Simulation summary

Compound  Space group  System  Method  Remark  Result
4H-silicon carbide  -  substitutional boron impurity at the carbon site (BC), 4H polytype, charge +1, C3v symmetry, atom: the defect's B, with 4 Si as neighbours  DFT (r2SCAN)  may depend on the cell's size and k-points  largest wavenumber from the one-atom partial Hessian (rest of the lattice frozen) 759 cm⁻¹; ν̃_E (intermediate-stiffness axis, all other atoms fixed) 615 cm⁻¹; Einstein-oscillator wavenumber ν̃_E for one atom vibrating along its axis of smallest force constant in an otherwise rigid lattice 585 cm⁻¹
zinc-blende gallium phosphide  -  complex formed by a substitutional oxygen impurity at the phosphorus site and a substitutional oxygen impurity at the phosphorus site (OP–OP), charge +2, C2v symmetry, atom: one of the defect's two O, with 3 Ga as neighbours  DFT (r2SCAN)  -  largest wavenumber from the one-atom partial Hessian (rest of the lattice frozen) 419 cm⁻¹; ν̃_E (intermediate-stiffness axis, all other atoms fixed) 394 cm⁻¹; Einstein-oscillator wavenumber ν̃_E for one atom vibrating along its axis of smallest force constant in an otherwise rigid lattice 270 cm⁻¹
w-aluminum nitride  -  complex formed by a substitutional gallium impurity at the aluminum site and a substitutional boron impurity at the aluminum site (GaAl–BAl), charge 0, Cs symmetry, atom: the defect's B, with 4 N as neighbours  DFT (r2SCAN)  -  largest wavenumber from the one-atom partial Hessian (rest of the lattice frozen) 644 cm⁻¹; ν̃_E (intermediate-stiffness axis, all other atoms fixed) 613 cm⁻¹; Einstein-oscillator wavenumber ν̃_E for one atom vibrating along its axis of smallest force constant in an otherwise rigid lattice 600 cm⁻¹
cubic yttria  -  complex formed by a substitutional silicon impurity at the yttrium site and a substitutional germanium impurity at the yttrium site (SiY–GeY), charge -2, C1 symmetry, atom: the defect's Si, with 3 O and 1 Ge as neighbours  DFT (r2SCAN)  -  largest wavenumber from the one-atom partial Hessian (rest of the lattice frozen) 605 cm⁻¹; ν̃_E (intermediate-stiffness axis, all other atoms fixed) 543 cm⁻¹; Einstein-oscillator wavenumber ν̃_E for one atom vibrating along its axis of smallest force constant in an otherwise rigid lattice 442 cm⁻¹
BN  F-43m  Be on B's site next to C on B's site, charge 0, Cs symmetry, atom: the defect's C, with 4 N as neighbours  DFT (r2SCAN)  -  largest wavenumber from the one-atom partial Hessian (rest of the lattice frozen) 990 cm⁻¹; ν̃_E (intermediate-stiffness axis, all other atoms fixed) 938 cm⁻¹; Einstein-oscillator wavenumber ν̃_E for one atom vibrating along its axis of smallest force constant in an otherwise rigid lattice 920 cm⁻¹
cubic diamond (carbon)  -  complex formed by a boron substitutional and a boron substitutional (BC–BC), charge 0, D3d symmetry, atom: one of the defect's two B, with 3 C and 1 B as neighbours  RPBE at r2SCAN's lattice  -  largest wavenumber from the one-atom partial Hessian (rest of the lattice frozen) 1032 cm⁻¹